r2SCAN molecular dynamics predicts that the recoil ejection of HfBr from the surface of rearranged form of bare monoclinic HfO2(001), then modified (O replaced by 2 Br: 0.9 per nm²) (kick along the outward normal to the group HfBr as a whole with ligands that it shared with its neighbours, which has 4 Hf-O and 1 Hf-Br bonds to the surface and whose Hf lies 1.93 Å below the highest atom, 1.06 nm² cell at 0 K, one trajectory after a recoil of 22.05 eV, the departing fragment being the kicked atoms with any ligands that hung on them, less any that have broken away) has a normal kinetic energy of the departing fragment at 14.1 fs of 20.04 eV, a normal kinetic energy of the departing fragment at 27.67 fs of 17.23 eV, a normal kinetic energy of the departing fragment at 41.62 fs of 14.44 eV, a normal kinetic energy of the departing fragment at 58.37 fs of 11.43 eV, a normal kinetic energy of the departing fragment at 74.09 fs of 9.05 eV and a normal kinetic energy of the departing fragment at 94.82 fs of 7.20 eV.
r2SCAN molecular dynamics predicts that the recoil ejection of AlBr2 from the surface of initially clean Al(111) with 4.8 Br atoms added per nm² (kick along the outward normal to the group AlBr2 as a whole, which has 1 Al-Al and 1 Al-Br bonds to the surface and whose Al lies 0.98 Å below the highest atom, 0.83 nm² cell at 0 K, one trajectory after a recoil of 4.764 eV, the departing fragment being the kicked atoms with any ligands that hung on them, less any that have broken away) has a normal kinetic energy of the departing fragment at 268.88 fs of 0.12 eV and a normal kinetic energy of the departing fragment at 413.02 fs of 0.06 eV.